Computed values

[GGA-PBEsol] PtZr6Ge2 in P31m, #157, Pt(Zr)^0 (4-fold site), relative to the pure elements, supercell of 27 atoms: formation energy = -0.41 eV
[HSE] BaRhO6I in P312, neutral Rh interstitial, 27-atom cell, from the pure elements (remark: doubtful: it includes the strain energy of another functional's geometry): formation energy = 3.42 eV